1. Ag₃BiTe₄ (Pmn2₁): optB86b-vdW (remark: doubtful: it includes the strain energy of another functional's geometry) ΔE_f 0.07 eV atom⁻¹
2. PbAt₂ (P6₃mc): r2SCAN+rVV10 ΔE_f -0.83 eV atom⁻¹